Calculated properties

half-Heusler LuNiSb (space group F-43m), at p = 4 GPa | DFT-HSE06 | calculated minimum vertical band gap: 1.679 eV